monoclinic Tc4NiC2 (C2/m) / DFT (r2SCAN) (remark: the magnetic order is undecided) / largest site-resolved magnetic moment 0.50 μ_B / Js 0.00 T / abs(P(EF)) 0.0 % / ferromagnetic stabilization energy relative to the lowest competing magnetic order -3 meV per magnetic atom
rhombohedral NiTiNbSe6 (R3m) / r2SCAN+rVV10 / cell volume per atom 21 Å3/atom
silicon dimer functionalized with H2N– (left) and –NH2 (right) at a strain of −1% / VASP (PBE, initial state) / shift of the nitrogen 1s core level 0.17 eV / Si 2p core-level shift of the left atom 0.33 eV / Si 2p core-level shift of the right atom 0.41 eV
monoclinic Li4V2O5 (C2/m) / DFT (r2SCAN) / cell volume per atom 9 Å3/atom
rhombohedral Li2Er8H8S9 (R-3m) / DFT (PBEsol) (remark: 4f moments left out) / net magnetic moment μ 0.0 μ_B/atom
rock-salt AgCl (Fm-3m) / hybrid DFT (HSE06) / calculated E_gap 2.4 eV; vs experimental value: band gap 3.2 eV (indirect)
Si, doped with 10^18 cm⁻³ B, grown at 650 °C / HSE (25% exact exchange in Si, 33% in Ge) defect energies with mass action (remark: an upper limit) / compensating charge density (log10 of the value in cm⁻³) 12
monoclinic Cs5GdO4 (Cm) / DFT (r2SCAN) / E_form -1.8 eV per atom
rhombohedral Bi2Zr2S7 (R-3m) / r2SCAN+rVV10 / net magnetic moment μ 0.0 μ_B/atom
NV defect (q = −1) in (−1, −1, 0)%-strained diamond (0.7% C-13) with a single Ge in a side position / our DFT code (PBE, 216 sites) and PyCCE / number of nuclear spins usable as memories per center 0.223 / inhomogeneous spin coherence time 2.52 µs / T2 (Hahn echo) 1.37 ms
antiperovskite Ca3PbO / DFT (r2SCAN) / ρ 5.04 g cm⁻³ / signed distance to the hull of all other phases (positive above) -47 meV/atom / cohesive energy 4.15 eV per atom
tetragonal TmZrSb (I4/mmm) / DFT (r2SCAN) / ρ 8.57 g cm⁻³ / signed distance to the hull of all other phases (positive above) -16 meV/atom / density of states at the Fermi level 0.92 per eV per atom